formula & space group & functional & result \\
\hline
MnCoB4 & Pbam & r²SCAN & largest atom-resolved magnetic moment 3.84 μB; magnetic polarization J 0.00 T; abs((N_↑ − N_↓)/(N_↑ + N_↓)) at E_F 0.0 %; lowest energy among non-FM spin configurations, referenced to FM -117.6 meV per magnetic atom \\
Cu2MnO5 & Cc & r²SCAN+U & volume per atom 9.5 A^3/atom \\
MoAgCl6 & C2 & r²SCAN+U+rVV10 & volumetric mass density 3.38 g/cm³ \\
BaTl4SI4 & I4/m & r²SCAN & formation enthalpy -1.04 eV atom⁻¹ \\
La2Pt2In & P4/mbm & r²SCAN & bulk modulus B 88 GPa \\
Rh4Na3Ge4 & I-43m & r²SCAN & volumetric mass density 6.07 g/cm³; cohesion energy 4.17 eV atom⁻¹; Fermi-level density of states 0.41 per eV per atom \\
Li2BC3 & Fmmm & GGA-PBE & net magnetization 0.00 μ_B/atom \\
V3OF5 & Pmn21 & r²SCAN & formation enthalpy -3.02 eV atom⁻¹ \\